clean InP(111)A-2×2, reaction In(CH3)3(g) → In(CH3)2* + CH3* (dissociative adsorption; In(CH3)2 goes to the P atom and CH3 to the In atom) at two bonded surface atoms (bare In and bare P), 1.80 nm² cell; rev-vdW-DF2//r2SCAN+rVV10 (remark: not checked against measurements); adsorption energy before reaction (negative if bound) -0.74 eV; reaction energy relative to the separated reactants -1.41 eV
a-SiO2 surface, F surface density 4.1 nm⁻², ligand transfer F* + SiCl(CH3)3 → Cl* + SiF(CH3)3, which hands Cl to a top Si atom (originally bonded to 3 O and 1 F), 1.45 nm² surface cell; HSE06-D3(BJ)//r2SCAN+rVV10 (remark: not checked against measurements; one patch of a glass that a learned potential made; the surface is metastable, as it has a lower form); adsorption energy before reaction (negative if bound) -0.49 eV; reaction energy ΔE = E(separated products) − E(separated reactants) 0.17 eV; ΔE_rxn (separated reactants → adsorbed products, before desorption) -0.06 eV; E_des of the gaseous product 0.23 eV